First-principles data

1. Au5GeSb4 (I4/mmm): DFT-r2SCAN shear modulus 20.1 GPa, Young modulus 56.2 GPa, Poisson ratio 0.40, theoretical density 11.4 g cm⁻³, bulk modulus −V(∂P/∂V) 91.9 GPa, universal elastic anisotropy index 9.6
2. TlSrPS4 (No. 62): r2SCAN+rVV10 shear modulus 11.9 GPa, Young modulus 31.2 GPa, Poisson ratio 0.32, theoretical density 4.23 g cm⁻³, bulk modulus −V(∂P/∂V) 27.8 GPa, universal elastic anisotropy index 2.6
3. double perovskite Sr2DyNbO6: DFT-r2SCAN shear modulus 78.7 GPa, Young modulus 201 GPa, Poisson ratio 0.28, theoretical density 6.21 g cm⁻³, bulk modulus −V(∂P/∂V) 150 GPa, universal elastic anisotropy index 0.12
4. Mn2Pd6B (P4/mmm): DFT-r2SCAN shear modulus 60.3 GPa, Young modulus 161 GPa, Poisson ratio 0.33, theoretical density 9.69 g cm⁻³, bulk modulus −V(∂P/∂V) 159 GPa, universal elastic anisotropy index 0.48
5. RbNa2Au3As2 (No. 166): r2SCAN+rVV10 shear modulus 16.8 GPa, Young modulus 43.7 GPa, Poisson ratio 0.30, theoretical density 7.53 g cm⁻³, bulk modulus −V(∂P/∂V) 36.2 GPa, universal elastic anisotropy index 0.72
6. SrIrIn3Ga (No. 51): DFT-r2SCAN shear modulus 39.3 GPa, Young modulus 99.0 GPa, Poisson ratio 0.26, theoretical density 8.41 g cm⁻³, bulk modulus −V(∂P/∂V) 68.2 GPa, universal elastic anisotropy index 0.50
7. In2ZrF6 (P-3m1): DFT-r2SCAN shear modulus 9.2 GPa, Young modulus 22.0 GPa, Poisson ratio 0.20, theoretical density 3.78 g cm⁻³, bulk modulus −V(∂P/∂V) 11.4 GPa, universal elastic anisotropy index 1.2
8. TaNb3N (No. 10): DFT-r2SCAN shear modulus 95.9 GPa, Young modulus 252 GPa, Poisson ratio 0.31, theoretical density 10.1 g cm⁻³, bulk modulus −V(∂P/∂V) 221 GPa, universal elastic anisotropy index 0.21